Calculated properties

With DFT-HSE06, we obtain for Y6TeO12 in R-3, #148 a calculated minimum direct band gap of 4.91 eV.
Calculations on AcHg2In in Fm-3m, #225 with r²SCAN+rVV10 yield a shear modulus of 11 GPa and an elastic modulus of 31 GPa.